First-principles data

crystal & space group & case & theory & remark & result \\
\hline
bixbyite In2O3 & Ia-3 & C on O's site next to Si on In's site & HSE06 & C_O–Si_In(+5) has rearranged away from the named sites; C_O–Si_In(+5) may not be converged & metastable transition level above valence band (+6/+5) 0.40 eV; metastable transition level below conduction band (+6/+5) 2.20 eV \\
monoclinic ZrO2 & P21/c & Cl on O's site next to F on O's site & HSE06 & - & metastable transition level above valence band (+4/+3) 0.41 eV; metastable transition level below conduction band (+4/+3) 4.80 eV; metastable transition level above valence band (+3/+2) 0.22 eV; metastable transition level below conduction band (+3/+2) 4.99 eV; metastable transition level above valence band (0/-1) 5.17 eV; metastable transition level below conduction band (0/-1) 0.04 eV \\